Calculations on a nanosheet of BiSbBr6 [R3, rhombohedral] (3L) with PBE0@PBE yield an ionization potential of 7.54 eV.
Calculations on the (010) face of SnGeN2 [Ima2, orthorhombic] (t_film = 11.7 Å) with SCAN yield an ionization potential of 4.63 eV.